LAK + defect scattering theory predicts that a single additional Al atom in AlCu3 (Pmmn) (on the Cu sublattice, displacing the host Cu, axes chosen with a < b) (remark: not checked against measurements; may not be converged with the cell's size; a host atom left its site as it relaxed; may depend on the cell's size; another form has nearly the same energy) has a residual resistivity in the dilute limit (averaged over directions) of 8.61 μΩ cm per at.%.
r2SCAN with HSE06 band edges + a hydrogenic model with r2SCAN's band mass gives Si on Ga's site in Ga3AlP4 (P-43m) (an ordered alloy) (remark: this method missed its lab check) a transition level above valence band (+1/0) of 2.25 eV and a transition level below conduction band (+1/0) of 0.04 eV.
ωB97M-V/SMD//B3LYP-D4 predicts that the aqueous cleavage of the Si-O bond of SiF3-OTi(OH)3 (a cluster model of a silicate of Ti) by water (helped by H3PO4) (3 further explicit waters, etchant at 1 mol/L, associative path) (remark: this method missed its lab check; the metal has fewer neighbors than in many solids, so may react far more easily than its film; the metal may hold too few waters; forms with a further bridge, which can be much lower, were left out) has a gas-phase electronic part of the Gibbs energy barrier at 25 °C of 93.6 kJ/mol, a continuum solvation part of the Gibbs energy barrier at 25 °C of -45.4 kJ/mol, a zero-point part of the Gibbs energy barrier at 25 °C of 0.1 kJ/mol, a thermal enthalpy part of the Gibbs energy barrier at 25 °C of -4.9 kJ/mol and an entropic (-TΔS) part of the Gibbs energy barrier at 25 °C of 10.5 kJ/mol.
hybrid DFT (HSE06) predicts that a chlorine-for-oxygen substitution (Cl_O) in cubic Y2O3 (charge -1, spin 1, about C1 symmetry, nucleus: Y with 6 O at 2.27 to 2.33 Å, 3.62 Å from the atom with the most spin) (remark: hardly checked against measurements for such a metal; the orbital term is left out, and may be large; the isotropic part lacks core polarization) has a principal ⁸⁹Y hyperfine value (smallest in size) of -11.1 MHz, a principal ⁸⁹Y hyperfine value (middle in size) of -11.2 MHz and a principal ⁸⁹Y hyperfine value (largest in size) of -13.3 MHz.
DD-PBE0 on r2SCAN geometries predicts that interstitial Ti in a-SiN:H with 20 at.% H (charge state +3, E_F at midgap, averaged over the lowest-energy site of each cell) (remark: not checked against measurements; the glass is a bond-switching model) has a solution energy (against a free Ti atom) of -2.54 eV.
DFT (r2SCAN) gives an In atom (bonded to 7 O at 2.09 to 2.50 Å) in amorphous In-Ga-Zn oxide (In:Ga:Zn = 4:1:1) (defect-free, quenched sample 6) (remark: such values missed their lab check, which had only other elements; a learned potential made the glass) a quadrupole coupling C_Q of ¹¹⁵In of -233 MHz and a field-gradient asymmetry η of 0.50.
rev-vdW-DF2 gives the reaction Al(CH3)3Cl* → Al(CH3)2Cl* + CH3* on Ni(111) (remark: this method puts whole depositions too far uphill; a bond is so stretched that an adsorbate may be little more than its pieces; a pose with a barely broken bond is lower) a reaction energy (each species adsorbed separately) of -0.33 eV.
DFT (r2SCAN) gives c-SrTiO3:Ce (Pm-3m) with Ce_Sr on 6.25% of Sr sites, 1.0×10²¹ cm⁻³ (periodic charge-neutral doping, pristine r2SCAN lattice constants, SOC not included) (remark: not checked against measurements; forms that distort the whole host were lower) a magnetic moment per dopant of 0.94 μB, a magnetic moment on Ce of 0.85 μB and a magnetic moment on Ce's neighbors of -0.01 μB.